PET-MAD-S 1.6+D3(BJ) (machine-learned potential) gives Ga₅C₃N in P6₃mc, No. 186 a compression modulus of 156 GPa.

r²SCAN predicts that PtGe2 in Pnnm has a compression modulus of 128 GPa.

PET-OMat-S (machine-learned potential) gives manganese ruthenium silicide (MnRuSi₂) in P2₁, No. 4 a compression modulus of 166 GPa.

GGA-PBEsol predicts that LHO (La₂Hf₂O₇) in C2/m, No. 12 has a compression modulus of 108 GPa.

PET-OMat-S (machine-learned potential) gives AuGaS2 in P42/m (on the lattice of AuAlS2) a compression modulus of 10 GPa.

SevenNet-0 (machine-learned potential) gives lanthanum copper lead sulfide (La₃CuPbS₇) in P6₃, No. 173 a compression modulus of 42 GPa.

PET-OMAD-S+D3(BJ) (machine-learned potential) predicts that calcium arsenide (CaAs₄) in P2₁/c, No. 14 has a compression modulus of 43 GPa.

HSE06 gives intermetallic PdAgZnCd in F-43m, No. 216 a compression modulus of 105 GPa.

PET-OMat-S (machine-learned potential) gives Hf₄CrC₂Te in P-6m2, No. 187 a compression modulus of 126 GPa.

LDA predicts that AlSCl in P21/m has a compression modulus of 20 GPa.

PET-OMAD-S (machine-learned potential) gives LiSc₂CSn in P4/mmm, No. 123 a compression modulus of 83 GPa.

HSE06 predicts that Zr₃SiP in Cmcm, No. 63 has a compression modulus of 132 GPa.

SevenNet-l3i5 (machine-learned potential) predicts that intermetallic Ru₃Pt₂PdNi₆ in Pmm2, No. 25 has a compression modulus of 221 GPa.

rVV10 gives CaH2Te2 in P-3m1 a compression modulus of 15 GPa.

PET-MAD-S 1.6 (machine-learned potential) gives As₃N₅ in C2/c, No. 15 a compression modulus of 88 GPa.

PET-OMat-S (machine-learned potential) gives intermetallic ScPd₅In₂ in I4/mmm, No. 139 a compression modulus of 127 GPa.